Calculated properties

| Crystal | Space group | System | Theory | Remark | Result |
|---|---|---|---|---|---|
| platinum palladium nickel germanide PtPdNi2Ge4 | Pm, no. 6 | uniaxially strained by -1.2% along [010] | PBEsol | doubtful | energy relative to the unstrained cell 0.673 meV/atom |
| CsSnClI2 | Pmmm, no. 47 | (001) in-plane biaxial strain of +1% | PBEsol | - | energy relative to the unstrained cell 0.818 meV/atom; mean in-plane stress, positive in tension 0.377 GPa |
| cubic BaSnO3 | Pm-3m | +1% uniaxial strain along [001], other dimensions held | r2SCAN | - | energy relative to the unstrained cell 1.056 meV/atom; uniaxial stress, positive in tension 2.759 GPa |
| PdNi2 | Immm | -1% biaxial strain in the (010) plane | MEAM (force field) | - | energy relative to the unstrained cell 1.531 meV/atom; mean in-plane stress, positive in tension -2.010 GPa |
| hafnium zirconium oxide HfZr3O8 | P-42m, no. 111 | -3% biaxial strain in (110), no Poisson relaxation | PET-OMat-S (machine-learned potential) | - | energy relative to the unstrained cell 26.10 meV/atom; mean in-plane stress, positive in tension -13.07 GPa |
| TaNbAsP | Cm, no. 8 | -2.25% biaxial strain in (010), no Poisson relaxation | SevenNet-l3i5 (machine-learned potential) | - | energy relative to the unstrained cell 22.39 meV/atom; mean in-plane stress, positive in tension -9.728 GPa |
| vanadium tantalum niobium oxide V2TaNbO8 | Immm, no. 71 | uniaxially strained by -0.8% along [001] | SevenNet-0 (machine-learned potential) | - | energy relative to the unstrained cell 0.149 meV/atom; uniaxial stress, positive in tension -0.429 GPa |
| CsRbGe2Cl6 | Pm | -1.6% uniaxial strain along [100] | SevenNet-0 (machine-learned potential) | - | energy relative to the unstrained cell 0.350 meV/atom; uniaxial stress, positive in tension -0.190 GPa |